Simulation summary

Crystal & System & Method & Remark & Result \\
\hline
gas-phase reaction [GaCl2(NEtMe)]2 → 2 GaCl2(NEtMe) & - & a collision-limit estimate on CCSD(T)//PBE0-D3(BJ) & not checked against measurements & log10 of the upper limit to the high-pressure-limit rate constant (s⁻¹) at 200 °C -5.7; log10 of the upper limit to the high-pressure-limit rate constant (s⁻¹) at 300 °C -1.0; log10 of the upper limit to the high-pressure-limit rate constant (s⁻¹) at 400 °C 2.3 \\
clean Ir(111) & surface Ir atom (bonded to 9 Ir, and to O of the adsorbate; 0.1 Å above the adsorbate-free surface's top heavy atom) beside reacted MoOCl4 (split into Cl3MoO (on Ir) and Cl (on Ir)), coverage 0.98 per nm² & RPBE ΔSCF on r2SCAN+rVV10 geometries & its lab check passed, but had no case like this; other products may be lower & Ir 4f7/2 core-level binding energy (CLBE, Fermi-level reference, aligned to one measured peak) 60.75 eV; Ir 4f7/2 binding energy shift relative to the substrate peak -0.06 eV \\
uncovered (111) face of CoSi2 with a terminal silicon–cobalt–silicon trilayer & C atom (in C4CoO4; bonded to O and Co, and to Co and Si of the surface) of reacted Co2(CO)8 (split into 2 × C4CoO4 (on Co and Si)), coverage 0.91 per nm² & r2SCAN ΔSCF on r2SCAN+rVV10 geometries & its lab check passed, but had no case like this; other products may be lower & C 1s core-level binding energy (CLBE, Fermi-level reference, aligned to one measured peak) 285.46 eV \\
aqueous cleavage of the Si-N bond of Si(OH)2-NH in the ring Si(OH)2NH(SiH2NH) (a cluster model of silicon nitride) by water & 3 further explicit waters, in pure water, associative path & ωB97M-V/SMD//B3LYP-D4 & this method missed its lab check; in ωB97M-V/SMD it lies below a neighboring minimum, so is no barrier from that side & free energy of the second transition state (Si–N bond breaking and 3 hydrogen transfers) with respect to the isolated reactants at 25 °C 31.4 kJ mol⁻¹ \\